Computed values

crystal & space group & method & bulk modulus [GPa] & lab value \\
\hline
ordered MgTe0.75S0.25 & Pmn2_1 & r2SCAN+rVV10 & 43 & - \\
Gd5Te7 & C2/m & r2SCAN & 50 & - \\
Ni2Zr6N & C2/m & PBEsol & 133 & - \\
RhPrSi2 & Cmcm & r2SCAN & 125 & - \\
GaFeMn4 & Cm & r2SCAN & 95 & - \\
AlCuTeS & Cc & r2SCAN & 69 & - \\
rutile FeF2 & P42/mnm & r2SCAN+U & 108 & bulk modulus 101 GPa (rutile, ultrasonic) \\
Ruddlesden–Popper TiLaNaO4 & - & r2SCAN & 123 & - \\
Tb2Ir5P2 & P4/mmm & r2SCAN & 203 & - \\
BaHfN2 & P4/nmm & r2SCAN & 112 & - \\
AuRuSb6 & C2/m & r2SCAN+rVV10 & 86 & - \\
Pd5TiSi & P4/mmm & r2SCAN & 190 & - \\
alpha-Al2BaGe2 & - & r2SCAN+rVV10 & 60 & - \\
Ta4HfC5 & I4/m & r2SCAN & 321 & - \\
Mn6N & C2/m & r2SCAN & 85 & - \\
CdZn2Se2S & Cmc21 & r2SCAN+rVV10 & 66 & - \\